Simulation summary

compound  space group  functional  calculated band gap E_g [eV]
RuTa3  P4/mmm  HISS  0.0